With GGA-PBEsol, we obtain for the band of the Si-O stretch of OH bonded to Si (mixed with the motion of the slab's own bonds; 5 modes per cell) at the reacting site after the step O-HfCl3* + Me2NNH2 → O-HfCl2(NHNMe2)* + HCl (earlier: HfCl4 binds at O-H and loses Cl as HCl) on α-cristobalite SiO₂(101) surface with 4.9 single silanol groups per nm² (1.6 nm² supercell) (remark: such values missed their lab check in r2SCAN+rVV10; the product may have lower forms) an intensity-weighted average harmonic wavenumber of 950 cm^-1.